Computed values

orthorhombic Ta3HfO8 (Pmmm) was studied in r2SCAN, where its density ρ equals 11.34 g/cm3 and its mean nearest-neighbor separation equals 2.151 angstrom.
hexagonal Co7Pt (P-6m2) was studied in r2SCAN, where its density ρ equals 11.10 g/cm3, its mean nearest-neighbor separation equals 2.479 angstrom, its a-axis length equals 5.081 angstrom, its c lattice constant equals 4.067 angstrom and its ⟨d⟩ from the Pt site to its 12 NNs equals 2.541 angstrom.
Sr4Pd2Au (R3m) (R3m order with 50% unlike pairs) was studied in r2SCAN, where its density ρ equals 5.949 g/cm3 and its mean nearest-neighbor separation equals 3.207 angstrom.
triclinic ordered Hf0.75Zr0.25O2 (P-1) was studied in HSE06, where its density ρ equals 10.66 g/cm3, its mean nearest-neighbor separation equals 2.125 angstrom, its a-axis length equals 6.430 angstrom, its lattice constant b equals 6.431 angstrom and its c lattice constant equals 7.242 angstrom.
Within r2SCAN, orthorhombic Ag2MgSnS4 (Ama2) is found to have a density ρ of 4.236 g/cm3, a mean nearest-neighbor separation of 2.443 angstrom, an a-axis length of 8.264 angstrom, a lattice constant b of 8.223 angstrom, a c lattice constant of 11.24 angstrom and a ⟨d⟩ from the Mg site to its 4 NNs of 2.474 angstrom.
Within r2SCAN, triclinic NiPtAl12 (P-1) is found to have a density ρ of 4.537 g/cm3, a mean nearest-neighbor separation of 2.654 angstrom, an a-axis length of 4.789 angstrom, a lattice constant b of 5.645 angstrom, a c lattice constant of 8.665 angstrom and a ⟨d⟩ from the Al site to its 12 NNs of 2.789 angstrom.
Within r2SCAN, orthorhombic MgCdSi2As4 (Fmm2) is found to have a density ρ of 4.331 g/cm3 and a mean nearest-neighbor separation of 2.445 angstrom.
orthorhombic Sr2CrO3H (Immm) was studied in r2SCAN (remark: not the ground state), where its density ρ equals 5.130 g/cm3, its mean nearest-neighbor separation equals 2.074 angstrom, its a-axis length equals 3.583 angstrom, its lattice constant b equals 3.911 angstrom, its c lattice constant equals 12.77 angstrom and its ⟨d⟩ from the Cr site to its 6 NNs equals 1.915 angstrom.
tetragonal SmNiSi (I41md) was studied in PBEsol, where its density ρ equals 7.075 g/cm3, its mean nearest-neighbor separation equals 2.530 angstrom, its a-axis length equals 4.048 angstrom, its c lattice constant equals 13.59 angstrom and its ⟨d⟩ from the Sm site to its 12 NNs equals 3.064 angstrom.
Within HSE06+D3, trigonal HfMo2Se8 (P-3m1) (remark: doubtful: two programs disagree under rVV10) is found to have a density ρ of 5.199 g/cm3 and a c lattice constant of 6.595 angstrom.
Within HSE06+D3, C4H8N2O2Te (P-1) is found to have a density ρ of 2.261 g/cm3, a mean nearest-neighbor separation of 1.181 angstrom, an a-axis length of 6.092 angstrom, a lattice constant b of 7.229 angstrom, a c lattice constant of 8.715 angstrom and a ⟨d⟩ from the Te site to its 2 NNs of 2.110 angstrom.
Within r2SCAN, tetragonal Ni2CuGa (P4/mmm) is found to have a density ρ of 9.180 g/cm3, a mean nearest-neighbor separation of 2.487 angstrom, an a-axis length of 3.681 angstrom, a c lattice constant of 3.347 angstrom and a ⟨d⟩ from the Ga site to its 12 NNs of 2.526 angstrom.